Calculated properties

When the reaction Ru(dmbd)(CO)3(g) + 3 H2(g) → Ru(s) + 2 C2H4(g) + 3 CO(g) + 2 CH4(g) (dmbd: 2,3-dimethylbutadiene) is calculated with CCSD(T) with measured sublimation enthalpies, the ΔH_298K for the reaction is 0.89 eV.